First-principles data

compound & case & functional & remark & cumulative average reaction energy up to this coverage, starting from zero [eV] \\
\hline
initially bare (1$\bar{1}$02) surface of α-Al$_{2}$O$_{3}$ after O → 2 Cl exchange at 4.1 O sites per nm² & reaction O(surface) + Cl2(g) → 2 Cl(surface) + 1/2 O2(g), surface area of 1.22 nm² per cell & HSE06//r2SCAN+rVV10 & not checked against measurements; a rebuilt layer, which a real surface needn't reach & -0.31 \\